Simulation summary

Within HISS, hydrogen interstitial (H_i) in amorphous In-Ge oxide with In:Ge = 5:1 (averaged across sites) (remark: a learned potential made the glass; not checked against measurements; only 5 of 18 sites gave a value; in r2SCAN it would probably ionise first at some sites) is found to have a smallest single-jump barrier for metal-bonded H to form a hydroxyl group, charge state -1 of 0.75 eV.
Within PBEsol on HSE06 geometries, Sn on Si's site next to interstitial Co in diamond cubic Si (Fd-3m) (charge +1, spin 1, about C2v symmetry, nucleus: Si with 4 Si at 2.35 to 2.36 Å, 4.53 Å from the atom with the most spin, mean of 4 alike) (remark: the isotropic part lacks core polarization) is found to have a ²⁹Si isotropic hyperfine coupling constant of -4.00 MHz and a silicon-29 dipolar hyperfine coupling constant (A∥ − A_iso)/2 of -1.16 MHz.
Within RPBE + harmonic transition-state theory on rescaled r2SCAN geometries and vibrations, migration of the argon interstitial in Ni3Si (No. 221) (ground state Ar on a Si site with the Si atom pushed out, 1 bar Ar, dilute limit, no compound formation) (remark: not checked against measurements; the lowest interstitial has a host atom off its site, which may take a high barrier to reach; in the undisturbed crystal it would dissolve less, bind to vacancies more strongly and perhaps move faster; the small cell strains the interstitial, raising its energy; the small cell strains the saddle, raising its energy; reaching this path from the most stable site may cost more) is found to have a log10 permeability in atoms/(m·s) at 100 °C of -144.8, a log10 permeability in atoms/(m·s) at 400 °C of -73.4 and a log10 permeability in atoms/(m·s) at 800 °C of -40.3.
the H3PO4 + GeF3(NH2) reaction yielding NH3 + P(O)(OH)2(OGeF3) in water (solutes in molecular (undissociated) form, 1 M in pure water, implicit solvation only) was studied in PBE0-D3(BJ)/SMD//B3LYP-D4 (remark: checked against only a few measurements), where its Gibbs free energy of reaction at 25 °C equals 25.8 kJ/mol.
Within DD-r2SCAN, Sr on Hf's site next to interstitial Li in monoclinic HfO2 (P21/c) (net spin 1 μB at charge +2 and 0 μB at charge +1) (remark: such values missed their lab check) is found to have a vertical optical emission energy, conduction band to defect, charge +2 before capture of 4.35 eV.
Ge on Si's site next to S on C's site in 4H-SiC (P63mc) (on the hexagonal site of C and the hexagonal site of Si, net spin 1 μB at charge +1 and 0 μB at charge 0) was studied in DFT-r2SCAN (remark: the pair isn't bound at some charges; such energies were too low in their lab check), where its vertical photoionisation energy for electron release from charge state 0 equals 0.75 eV and its vertical PL energy, valence band hole captured by the defect at q = 0 equals 1.85 eV.
A Ga atom (bonded to 4 O; 2.64 Å from the defect) at interstitial H (charge +1; as a hydroxyl; nearest metals Zn at 2.4 Å, Zn at 2.5 Å, Ga at 2.6 Å, Zn at 2.7 Å and Ga at 3.4 Å) in amorphous Ga-Zn oxide (Ga:Zn = 1:2) was studied in LAK on r2SCAN geometries (remark: such values missed their lab check; a learned potential made the glass; includes a lasting rearrangement of the glass; the sign means little, as η is near 1), where its ⁷¹Ga C_Q equals -7.5 MHz.
Within r2SCAN on HSE06 geometries, the point defect Mn_{La} in hexagonal La2O3 (charge 0, spin 2, about C1 symmetry, nucleus: O with 1 Mn at 1.93 Å and 3 La at 2.40 to 2.43 Å, 1.93 Å from the atom with the most spin) is found to have a ¹⁷O quadrupolar coupling constant C_Q of -3.00 MHz and a net unpaired spin inside the atomic Voronoi polyhedron of 0.034 electrons.
The H_{i}–v_{Ga} complex in β-Ga2O3 (Ga site, CN = 4 (O), d_avg = 1.84 Å, M = 2 μB (q = 0), 1 μB (q = -1), metastable at q = 0) was studied in HISS (remark: one charge is never the lowest (negative U); the spin is unsure; the host also self-traps holes; such values missed their lab check), where its vertical PL energy, valence band hole captured by the defect at q = -1 equals 0.23 eV and its E_opt (vertical), hole photoionization to the valence band from charge 0 equals 3.20 eV.
diffusion of Cl along the Rh(111)–α-Al2O3(0001) coincidence boundary, Al2O3 being Al-terminated (lattices matched 3:1 by surface cells, in-plane rotation 30°, Al2O3 lattice strained to fit by -2.2% and -2.2%) was studied in DFT-r2SCAN (remark: this method missed its lab check; an idealized interface; the cell's two interfaces act on each other across the thin layer), where its total activation energy for diffusion along [-101] equals 2.15 eV, its total activation energy for diffusion along [1-21] equals 2.15 eV, its activation energy in the easiest direction minus the bulk value equals -0.59 eV and its Q_gb − Q_v + E_seg (minimum over directions, E_seg < 0 for segregation) equals -2.73 eV.
An O atom (bonded to 3 In and 1 Zn; 2.60 Å from the defect) at an O vacancy with one H 3.6 Å away (charge -1; as H on metal; the missing O was bonded to 2 In, 1 Ga and 1 Zn; the metals nearest to the vacant site are Zn at 1.8 Å, In at 1.8 Å, Zn at 2.5 Å, In at 2.7 Å and In at 3.5 Å) in amorphous multicomponent oxide with In, Ga and Zn cations in a mole ratio of 4:1:1 was studied in HSE06 on r2SCAN geometries (remark: such values missed their lab check; a learned potential made the glass; it may ionize in a larger cell; metals trap two of the electrons, and in HSE06 such forms are almost never as stable as charge +1), where its electric quadrupole coupling constant C_Q of the O-17 nucleus equals -3.42 MHz.
Within ωB97M-V/SMD//B3LYP-D4, the aqueous cleavage of the Si-H bond of SiH-H on an edge of a ten-atom cage cut from silicon and capped with H, as on a (100) face (a cluster model of silicon) by acid hydrolysis with H3O⁺ (direct reaction in 1 M etchant without forming an adduct, 3 extra explicit solvent waters) (remark: this method missed its lab check; probably too high, as the hydronium must stay beside the bond) is found to have a ΔE_elec of the reactant complex vs. separated reactants of -22.3 kJ/mol, an electronic energy of the transition state with respect to the isolated reactants, Si-O bond forming while Si-H breaks with transfer of 2 H of 79.0 kJ/mol and an electronic energy of the product complex relative to the isolated reactants of -49.2 kJ/mol.
Within LAK on r2SCAN geometries, the metal atom (of those within 4 Å) whose 1s level changes most at an O vacancy (charge +2) in a-InGaO (In:Ga = 3:1) (remark: such values missed their lab check; a learned potential made the glass; some sites aren't minima in HSE06; some sites include a lasting rearrangement of the glass) is found to have a ⁷¹Ga QCC magnitude (C_Q), avg. of 8 sites where the metal is Ga of 20.0 MHz, a min abs(C_Q) of ⁷¹Ga for 8 sites with Ga as that atom of 10.4 MHz, a magnitude of the strongest ⁷¹Ga NMR quadrupolar coupling C_Q among 8 such Ga sites of 30.7 MHz, a site-to-site variation (1σ) in the magnitude of the ⁷¹Ga nuclear quadrupole coupling constant C_Q among 8 gallium sites of 7.1 MHz, a mean absolute quadrupolar coupling constant C_Q (e²qQ/h) of ⁷¹Ga over the 5 sites with 4 O neighbours of 22.4 MHz and a mean absolute quadrupolar coupling constant C_Q (e²qQ/h) of ⁷¹Ga over the 3 sites with 5 O neighbours of 16.2 MHz.
Within rev-vdW-DF2, the reaction AlH3(N(CH3)3)* → AlH2(N(CH3)3)* + H* on Al-terminated Al3Ti(110) precovered with 17.1 Al per nm² (periodic surface cell of 1.4 square nanometres) (remark: the saddle has no imaginary mode on a rigid slab) is found to have an Al-H bond length in the transition state (breaking bond) of 2.98 Å, a Bader charge on the adsorbate in the transition state (net) of -1.17 e and a zero-point vibrational energy correction to the forward reaction barrier of -0.06 eV.
the clean RuO2(110) surface with an adsorbed Bi_3 cluster (most stable 3D or vertical isomer) was studied in DFT-PBEsol (remark: the slab's magnetism may be an artefact), where its shortest Bi-Bi distance in the cluster equals 2.88 Å, its shortest distance to a surface O atom equals 2.25 Å, its Q_Bader of the cluster equals 1.06 e, its Σm_Hirshfeld over the cluster atoms (spin only) equals 0.0 μB and its adhesion energy of the cluster to the support, without cluster relaxation energy (positive = attractive) equals 2.91 eV.
Within DFT-PBEsol, Mg-substituted polar orthorhombic Hf0.5Zr0.5O2 with Mg on 3.12% of cation sites and 1.56% of the O sites vacant to compensate it ((001) film, +1% biaxial strain, Zr16Hf15MgO63 SQS cell, homogeneous polarization switching via the tetragonal phase) (remark: not checked against measurements) is found to have a polarization switching barrier of 48.4 meV per formula unit, a relative energy of the reversed state (initial state = 0, dopants not redistributed) of 8.8 meV per formula unit and a half of the polarisation reversal 2P_s along the c-axis of 47.1 μC/cm².
Within ωB97M-V//ωB97X-D3(BJ), an intermediate of the gas-phase ligand exchange Mo(CH2CHCH2)Cp(CO)2 + BCl3 → MoCpCl(CO)2 + BCl2CH2CHCH2 (singlet spin state, old bonds retained alongside the new) (remark: not checked against measurements) is found to have an enthalpy relative to the separated reactants at 298 K of -39.4 kJ/mol.
Zn on Hf's site in HfZrO4 (Pc) (polar orthorhombic phase, Hf and Zr in alternate (001) planes, charge -1, spin 1/2, about C1 symmetry, nucleus: Hf with 7 O at 2.02 to 2.26 Å, 2.26 Å from the atom with the most spin) was studied in DD-PBE0 on HSE06 geometries (remark: this charge is never the stable one), where its net unpaired spin inside the atomic Voronoi polyhedron equals -0.011 electrons.
F_O in amorphous In-Ga-Zn-O (In:Ga:Zn = 10:1:1) (at an O site with original bond lengths of 1.86 and 1.87 Å (Ga–O) and 1.97 Å (Zn–O), E_F at the CBM, relative to ½F2 and ½O2) was studied in DFT-r2SCAN (remark: a learned potential made the glass; not checked against measurements; one site in one model; includes a lasting rearrangement of the glass), where its E^f (q = +1) equals -1.75 eV.
Within r2SCAN on HSE06 geometries, Ni on Hf's site in HfSiO4 (I41/amd) (charge 0, spin 1, about C1 symmetry, nucleus: Ni with 6 O at 2.02 to 2.21 Å, part of the defect and with the most spin) is found to have a net unpaired spin inside the atomic Voronoi polyhedron of 1.731 electrons.
gaseous AlCl2(SMe) (name: dichloro(methanethiolato)aluminium) was studied in binary-encounter-Bethe (BEB) theory on Hartree-Fock orbitals with an ωB97M-V threshold (remark: this method missed its lab check), where its maximum total ionisation cross section by electron impact equals 14.9 Å².
Within ωB97M-V/SMD//B3LYP-D4 with 12 explicit outer waters, the aqueous species Ti(H2PO4)(H3PO4)(OH)(H2O)3²⁺ (octahedral, singlet, ligand bound by 2 phosphoryl O, protonated at phosphoryl O ×5; ligand, in any protonation state: phosphate) is found to have a summed IAO partial charge of the outer waters of 1.00 e.
Within RPBE//rev-vdW-DF2, the reaction Co(tmeda)(C2H5)Cl* + H* → Co(tmeda)Cl* + C2H6* on Co(0001) (tmeda: tetramethylethylenediamine) (remark: the barrier may be far too high, as the path may not begin at the reactant's lowest pose; further bonds break past the saddle) is found to have an E_act vs. separately adsorbed reactants of 1.43 eV.
Within r2SCAN+rVV10, polar orthorhombic (Pca21) HfO2 with Y on 12.5% of the cation sites and Mo on 6.25% of the cation sites (zero stress, single Hf26Y4Mo2O64 SQS, lowest-energy unconstrained switching path found, 32 f.u. reversed) (remark: not checked against measurements; the saddle is unconfirmed; its saddle is one of uniform reversal) is found to have a polarization switching barrier of 29.0 meV per formula unit.